{"compound": "W3TaSe8", "space_group": "P-6m2, no. 187", "system": "Mo at the W position (site 2 of 2), 1 in 9", "method": "GFN1-xTB (tight binding)", "density of states within about 0.4 eV of the Fermi energy [states/eV per atom]": 0.316}
{"compound": "NbPd12Sn3", "space_group": "P4/mmm", "system": "Ge substituting for Sn (site 2 of 2), 1 in 6", "method": "r2SCAN meta-GGA", "density of states within about 0.4 eV of the Fermi energy [states/eV per atom]": 0.346}